Simulation summary

formula; system; functional; remark; d_O-Mo [angstrom]; O–Si bond length to the surface [angstrom]; height above the topmost non-hydrogen atom of the adsorbate-free surface [angstrom]
Si0.5Ge0.5(100)-(2×1) slab whose dimer atoms each carry one Cl; "O atom (in Cl2MoO2; bonded to Mo, and to Si of the surface) of reacted MoO2Cl2 (turned into Cl3MoO2 (with Cl from the slab, on Si)), coverage 0.82 × 10¹⁴ cm⁻²"; r2SCAN+rVV10; "one random arrangement of the alloy; other products may be lower"; 1.89; 1.64; -0.5